DFT results

formula	symmetry	case	method	remark	result
BaSi7N10	Pc	O on N's site, site 2a at 0.22 0.16 0.34	r2SCAN with HSE06 band edges	-	full width at half maximum of the emission band at room temperature for hole capture at charge -1 0.82 eV
langasite-type La3Ga5SnO14	-	Mg_Ga center, 3f site at (0.76, 0, 0.5)	r2SCAN with HSE06 band edges	By its imaginary polar vibration the perfect crystal would distort at 0 K, and these numbers are for the undistorted form	luminescence band width at room temperature for capture of an electron by the defect with charge 0 0.64 eV
columbite-type MgV2O6	-	Mo_V center	r2SCAN with HSE06 band edges	further charges may be stable	full width at half maximum of the emission band at room temperature for hole capture at charge 0 0.65 eV
La3CuGeS7	P6_3, hexagonal	Fe_Cu center	r2SCAN with HSE06 band edges	-	full width at half maximum of the emission band at room temperature for hole capture at charge 0 0.35 eV
alpha-Al2O3	R-3c, rhombohedral	Mn_Al center	r2SCAN with HSE06 band edges	further charges may be stable	full width at half maximum of the emission band at room temperature for hole capture at charge -1 0.82 eV
MgZnSe2	Cm	Se on Zn's site, site 2a at 0.75 0 0.25	r2SCAN+rVV10 with HSE06 band edges	further charges may be stable	full width at half maximum of the emission band at room temperature for hole capture at charge -2 0.36 eV
HoAl3(BO3)4	R32	Mg on Ho's site	r2SCAN with HSE06 band edges	further charges may be stable	luminescence band width at room temperature for capture of an electron by the defect with charge 0 0.88 eV
YVO4	Cmcm	Si on V's site	r2SCAN with HSE06 band edges	further charges may be stable	luminescence band width at room temperature for capture of an electron by the defect with charge 0 0.59 eV
CsErCdTe3	Cmcm	Fe on Er's site	r2SCAN+rVV10 with HSE06 band edges	-	luminescence band width at room temperature for capture of an electron by the defect with charge 0 0.27 eV
KLaTe2	R-3m, rhombohedral	V_Te center	r2SCAN+rVV10 with HSE06 band edges	further charges may be stable	full width at half maximum of the emission band at room temperature for hole capture at charge +1 0.41 eV
rock-salt BaS	Fm-3m	N on S's site	r2SCAN+rVV10 with HSE06 band edges	further charges may be stable	full width at half maximum of the emission band at room temperature for hole capture at charge -1 0.43 eV
BiIn2GaS6	P21/m	V on Ga's site	r2SCAN+rVV10 with HSE06 band edges	-	luminescence band width at room temperature for capture of an electron by the defect with charge +1 0.41 eV
Ca3Ga2N4	C2/c, monoclinic	V_Ga center	r2SCAN with HSE06 band edges	further charges may be stable	luminescence band width at room temperature for capture of an electron by the defect with charge -2 0.48 eV
BaLa2PtO5	P4/mbm, tetragonal	V_Pt center	r2SCAN with HSE06 band edges	further charges may be stable	luminescence band width at room temperature for capture of an electron by the defect with charge -1 0.50 eV
ZnZrNb2O8	P2, monoclinic	Ti_Nb center, crystallographic site 1c, frac. coords. [0.5, 0.52, 0]	r2SCAN with HSE06 band edges	-	luminescence band width at room temperature for capture of an electron by the defect with charge 0 0.62 eV
ZnSnP14	Pnma, orthorhombic	S_P center, Wyckoff 8d, x = 0.14, y = 0.05, z = 0.12	r2SCAN with HSE06 band edges	-	full width at half maximum of the emission band at room temperature for hole capture at charge 0 0.43 eV